With DFT (r2SCAN), we obtain for FeSn2Ge (Cmce) a formation enthalpy of 0.2 eV/atom.